PBE predicts that sodium iron arsenide (P4/nmm, No. 129) ((001) plane strained biaxially by -2.4%) has a theoretical band gap Eg of 0.00 eV.
HSE06@PBE predicts that BeCd4Zn3Se8 (Pm, No. 6) has a theoretical band gap Eg of 1.96 eV.
PBE+rVV10L gives barium indium niobate (P4/mmm, No. 123) a theoretical band gap Eg of 0.28 eV.
PBEsol gives alpha-cesium fluorosulfite (Pnma, No. 62) ((001) plane strained biaxially by -1%) a theoretical band gap Eg of 4.59 eV.
WC gives zinc-blende aluminum antimonide a theoretical band gap Eg of 1.13 eV. In experiments on it, the band gap is 1.6 eV (zincblende, 0 K).
HSE03 gives CuAlAsCl (R3m) (-1.2% biaxial strain in the (0001) plane) a theoretical band gap Eg of 1.99 eV.
HSE06 gives PbTiO2S (P4mm, No. 99) a theoretical band gap Eg of 1.61 eV.
PBE+D3 predicts that stannite-type CZTSe ((100) plane strained biaxially by -0.75%) has a theoretical band gap Eg of 0.00 eV. When unstrained Cu2ZnSnSe4 (tetragonal, I-4) is measured, the band gap is 1.0 eV.